Calculated properties

At the r²SCAN level, orthorhombic LiSiON in Iba2, orthorhombic shows an enthalpy of formation of -2.02 eV atom⁻¹.

According to r²SCAN, orthorhombic ThCaF6 in Cmmm, orthorhombic has an enthalpy of formation of -4.38 eV atom⁻¹.

At the GGA-PBE level, tetragonal CrAsO4 in I4_1md, tetragonal shows an enthalpy of formation of -1.47 eV atom⁻¹. Experiment gives CrAsO4 (phase not stated) a formation enthalpy of -1062.1 kJ/mol (298.15 K).

At the HSE level, Li2MnTeSe in I212121 shows an enthalpy of formation of -1.09 eV atom⁻¹.

At the r²SCAN+rVV10 level, rhombohedral Fe3GeO6 in R3, rhombohedral shows an enthalpy of formation of -1.70 eV atom⁻¹.

According to r²SCAN, hexagonal CuGd2P2 in P6_3/mmc, hexagonal has an enthalpy of formation of -1.40 eV atom⁻¹.

According to r²SCAN, monoclinic EuLa3O4Se2 in Pm, monoclinic has an enthalpy of formation of -3.23 eV atom⁻¹.

At the r²SCAN+rVV10 level, Ac6RuI10 in P-1 shows an enthalpy of formation of -1.49 eV atom⁻¹.

According to GGA-PBE, GdAlO3 in R-3c has an enthalpy of formation of -3.23 eV atom⁻¹. Experiment gives GdAlO3 (perovskite, Pnma) a formation enthalpy of -1785 kJ/mol (298 K).

According to r²SCAN, monoclinic LiFeS2O8 in P2_1/c, monoclinic has an enthalpy of formation of -1.65 eV atom⁻¹.

According to r²SCAN+rVV10, tetragonal BiPb2O2I3 in P4mm, tetragonal has an enthalpy of formation of -0.97 eV atom⁻¹.

According to r²SCAN+rVV10, monoclinic Sc3Cu2CsTe6 in C2/m, monoclinic has an enthalpy of formation of -1.15 eV atom⁻¹.

At the r²SCAN level, orthorhombic GaV in Pmma, orthorhombic shows an enthalpy of formation of -0.24 eV atom⁻¹.

According to GGA-PBE, tetragonal Si4B2O11 in I-4m2, tetragonal has an enthalpy of formation of -2.64 eV atom⁻¹.

At the r²SCAN level, rhombohedral GaAuZn2O4 in R3m, rhombohedral shows an enthalpy of formation of -1.30 eV atom⁻¹.

According to r²SCAN+U, orthorhombic VCuF8 in P2_12_12, orthorhombic has an enthalpy of formation of -2.32 eV atom⁻¹.

According to r²SCAN, tetragonal TlMn4P3 in P4/mmm, tetragonal has an enthalpy of formation of -0.43 eV atom⁻¹.

According to r²SCAN, trigonal ZrNa2Cl6 in P321, trigonal has an enthalpy of formation of -2.14 eV atom⁻¹. In experiments on ZrNa2Cl6 (P-3m1), the formation enthalpy is -1835 kJ/mol (298 K).

At the r²SCAN+rVV10 level, cubic CdCs2I4 in Fd-3m, cubic shows an enthalpy of formation of -1.25 eV atom⁻¹.

At the r²SCAN+rVV10 level, rhombohedral WTl2RbO3F3 in R3, rhombohedral shows an enthalpy of formation of -2.32 eV atom⁻¹.

At the r²SCAN+D4 level, rhombohedral C2N2Cl2 in R-3m, rhombohedral shows an enthalpy of formation of 0.42 eV atom⁻¹.

At the r²SCAN+D4 level, (ICl3O)(Cl2) in Cm shows an enthalpy of formation of -0.16 eV atom⁻¹.

At the r²SCAN+U level, rhombohedral PtNiF6 in R-3, rhombohedral shows an enthalpy of formation of -1.86 eV atom⁻¹.

According to r²SCAN, orthorhombic ZnCo2Ce2 in Cmce, orthorhombic has an enthalpy of formation of -0.14 eV atom⁻¹.